Calculated properties

* PbCe2ThGe4O16 (No. 21): r2SCAN K0 158 GPa
* bismuth oxysulfide (No. 58): r2SCAN K0 57 GPa
* Zn2Be8PoTe9 (Pm): r2SCAN+rVV10 K0 58 GPa
* Na3LiSn2O6 (No. 12): r2SCAN K0 98 GPa
* Ti3TaOs5Ge (No. 11): r2SCAN K0 273 GPa
* CsBa3(CN2)(N3)F4 (No. 18): r2SCAN+rVV10 K0 44 GPa
* SmZnAsO (No. 166): r2SCAN K0 98 GPa
* Bi4GeTe7 (No. 164): r2SCAN+rVV10 K0 32 GPa
* Y32RhBi15Sb16 (No. 221): r2SCAN K0 62 GPa
* MgSb2Te4 (No. 227): r2SCAN+rVV10 K0 43 GPa
* LiAgCdAl2S5 (No. 21): r2SCAN+rVV10 K0 59 GPa
* BeSiAsP (Cc): r2SCAN K0 92 GPa
* BeAlO2(OH) (No. 160): r2SCAN+rVV10 K0 183 GPa
* YZnWO5 (Pbam): r2SCAN K0 143 GPa
* Mg30CdFeO32 (P4/mmm): r2SCAN+U K0 166 GPa
* FeTi3TaO10 (No. 12): r2SCAN+U K0 186 GPa
* alpha-BaCu2S2: r2SCAN K0 73 GPa
* Cr2Ge3O12 (No. 15): r2SCAN+rVV10 K0 101 GPa
* NaSr2Ta5O10 (P21/m): r2SCAN K0 166 GPa
* Co2Ni5 (C2/c): r2SCAN K0 221 GPa
* BaRhSi (No. 129): r2SCAN K0 33 GPa
* Mg2Ir3Te6 (No. 162): PBEsol K0 69 GPa
* Hf12O23 (P1): r2SCAN K0 183 GPa
* CeTaNb2C4 (No. 166): r2SCAN K0 259 GPa